First-principles data

At the r²SCAN level, Sc$_6$CoAg$_2$ in No. 38 shows a plasma energy of 1.82 eV, a √⟨v_F²⟩ of 1.70 ×10⁵ m/s, a ρ$_{0λ}$ product of 28.4 ×10⁻¹⁶ Ω m², a lowest plasma frequency ω$_p$ of 1.61 eV, a largest intraband plasma frequency of 1.99 eV and a ρλ along the most favorable axis of 24.6 ×10⁻¹⁶ Ω m².
According to r²SCAN, SrNi4Ga2 in I4/mcm has a plasma energy of 3.22 eV, a √⟨v_F²⟩ of 2.56 ×10⁵ m/s, a ρ$_{0λ}$ product of 14.3 ×10⁻¹⁶ Ω m², a lowest plasma frequency ω$_p$ of 2.59 eV, a largest intraband plasma frequency of 4.20 eV and a ρλ along the most favorable axis of 9.12 ×10⁻¹⁶ Ω m².
At the r²SCAN level, Co2ZnGa2 in P4/mbm shows a plasma energy of 3.63 eV, a √⟨v_F²⟩ of 5.40 ×10⁵ m/s, a ρ$_{0λ}$ product of 23.9 ×10⁻¹⁶ Ω m², a lowest plasma frequency ω$_p$ of 3.40 eV, a largest intraband plasma frequency of 4.07 eV and a ρλ along the most favorable axis of 18.8 ×10⁻¹⁶ Ω m².
At the r²SCAN level, La$_2$NiIr$_4$P$_3$ in No. 115 shows a plasma energy of 2.24 eV, a √⟨v_F²⟩ of 2.96 ×10⁵ m/s, a ρ$_{0λ}$ product of 32.3 ×10⁻¹⁶ Ω m², a lowest plasma frequency ω$_p$ of 1.48 eV, a largest intraband plasma frequency of 2.53 eV and a ρλ along the most favorable axis of 26.2 ×10⁻¹⁶ Ω m².
At the r²SCAN level, ZrSe in No. 194 shows a plasma energy of 3.36 eV, a √⟨v_F²⟩ of 4.72 ×10⁵ m/s, a ρ$_{0λ}$ product of 24.7 ×10⁻¹⁶ Ω m², a lowest plasma frequency ω$_p$ of 3.31 eV, a largest intraband plasma frequency of 3.45 eV and a ρλ along the most favorable axis of 24.0 ×10⁻¹⁶ Ω m².
According to r²SCAN, Ta$_5$Nb$_4$Au in No. 123 has a plasma energy of 5.62 eV, a √⟨v_F²⟩ of 4.70 ×10⁵ m/s, a ρ$_{0λ}$ product of 7.75 ×10⁻¹⁶ Ω m², a lowest plasma frequency ω$_p$ of 4.28 eV, a largest intraband plasma frequency of 6.18 eV and a ρλ along the most favorable axis of 6.37 ×10⁻¹⁶ Ω m².
At the r²SCAN level, Ba$_3$RhAu$_2$ in No. 62 shows a plasma energy of 1.51 eV, a √⟨v_F²⟩ of 2.26 ×10⁵ m/s, a ρ$_{0λ}$ product of 52.3 ×10⁻¹⁶ Ω m², a lowest plasma frequency ω$_p$ of 1.48 eV, a largest intraband plasma frequency of 1.56 eV and a ρλ along the most favorable axis of 51.5 ×10⁻¹⁶ Ω m².
At the r²SCAN level, Y$_2$Ni$_2$Ge$_3$ in No. 63 shows a plasma energy of 2.24 eV, a √⟨v_F²⟩ of 2.67 ×10⁵ m/s, a ρ$_{0λ}$ product of 30.2 ×10⁻¹⁶ Ω m², a lowest plasma frequency ω$_p$ of 1.79 eV, a largest intraband plasma frequency of 2.79 eV and a ρλ along the most favorable axis of 21.6 ×10⁻¹⁶ Ω m².